DFT results

Q: What does rev-vdW-DF2 give for Ta(CH3)3Cl2 adsorbed on Al-terminated Al3Ta(110) precovered with 17.9 Ta per nm² (1.4 nm² cell) (remark: it may split as it lands)?
A: The shortest bond from adsorbate Ta to surface Ta is 2.73 Å, the minimum adsorbate–surface C–Ta distance is 2.30 Å, the minimum adsorbate–surface H–Ta distance is 2.04 Å, the minimum adsorbate–surface Cl–Ta distance is 2.48 Å, the maximum Ta-C bond length within the adsorbate is 2.52 Å and the intramolecular Ta–H bond length of the adsorbed species is 2.16 Å.